Computed values

| formula | system | method | remark | result |
|---|---|---|---|---|
| (001)Ge/Al2O3 structure | Al atom (bonded to 5 O at 1.76 to 2.08 Å; 3.6 Å from the defect's centre; 4.5 Å into the amorphous Al2O3 from the interface) at an O vacancy (charge +2; 3.5 Å into the amorphous Al2O3 from the interface) in a stack | r²SCAN ΔSCF on HSE06 geometries | atoms' shifts narrowly missed their lab check; one small model of the interface; includes a wider rearrangement of the stack; the frozen core made Al's shifts 12% off in test molecules | Al 2p chemical shift relative to the same atom in the absence of the defect 1.74 eV |
| Al2O3 on (0001)-oriented Al0.25Ga0.75N | Al atom (bonded to 5 O at 1.78 to 1.89 Å; 1.7 Å from the defect's centre; 4.2 Å into the amorphous Al2O3 from the interface at the Ga face (0001) of Al0.25Ga0.75N) at an O vacancy (charge +2; 2.7 Å into the amorphous Al2O3 from the interface at the Ga face (0001) of Al0.25Ga0.75N) in a stack | r²SCAN ΔSCF on HSE06 geometries | atoms' shifts narrowly missed their lab check; one small model of the interface; the glass has partly ordered; the frozen core made Al's shifts 12% off in test molecules; includes this model's interface dipole | Al 2p binding energy shift referenced to the average in the interior of defect-free Al0.25Ga0.75N 2.10 eV |